Simulation summary

We ran DFT (r2SCAN) on the (11-2) surface of Ce2Cu2Zn (C2/m) and found that its work function is 2.90 eV.
When Y2SiTe (R-3m) is calculated with DFT (r2SCAN), the volume is 27.6 Å³/atom.
We ran DFT (r2SCAN) on the (100) surface of SmCuW2O8 (P-1) and found that its surface energy is 0.53 J/m2.
We ran optB86b-vdW on the hafnium tantalum selenide HfTaSe (P4/nmm, #129) and found that its energy of formation is -0.41 eV/atom.
When SbSiTe3 (R-3, #148) is calculated with DFT (r2SCAN), the volume is 34.1 Å³/atom.
When the palladium bismuth arsenide Pd5BiAs (R-3, #148) (NM calculation) is calculated with DFT (r2SCAN), the density is 11.10 g/cm³, the cohesive energy is 3.83 eV/atom and the states at Fermi level is 0.585 per eV per atom.
We ran DFT (r2SCAN) on the iron nickel silicide Fe3NiSi (R3m, #160) and found that its calculated band gap is 0.00 eV.
When alpha-SnSe (Pnma, #62) is calculated with r2SCAN+rVV10, the shear modulus is 20 GPa and the Young's modulus is 48 GPa. Experiment gives it a shear modulus of 16 GPa (α) and a Young's modulus of 39 GPa (α).
When NbV2P (Cmcm) is calculated with r2SCAN+rVV10, the net moment is 0.00 μB/atom.
When hexagonal InGaO3 (P63/mmc) is calculated with hybrid DFT (HSE06), the least vertical distance from the electrons' band to the next, near its edge, in HSE06, up to 5 eV is 1.88 eV.
When D019 Ti3Al is calculated with DFT-PBEsol, the energy of formation is -0.28 eV/atom. Measurements on it find a formation enthalpy of -0.26222 eV/atom (from fcc Al and alpha-Ti).
We ran DFT (r2SCAN) on the plutonium ruthenium boride PuRuB2 (Pnma, #62) and found that its energy of formation is -0.55 eV/atom.
We ran DFT (r2SCAN) on the neutral Sn vacancy in calcium tin oxide CaSn2O4 (Imma, #74) and found that its change of the net moment by a vacancy is 0.00 μB.
We ran hybrid DFT (HSE06) on Ca2MoO4 (Pbca) (remark: without LO-TO splitting) and found that its top optical phonon is 746 cm-1.
We ran r2SCAN+rVV10 on SbI3Cl8 (P-1, #2) and found that its density is 3.50 g/cm³, its energy above competing phases is -14 meV/atom and its cohesive energy is 2.04 eV/atom.
When the neutral Ni vacancy in Fe3Ni2 intermetallic (P4/mmm, #123) is calculated with DFT (r2SCAN), the change of the net moment by a vacancy is -0.19 μB.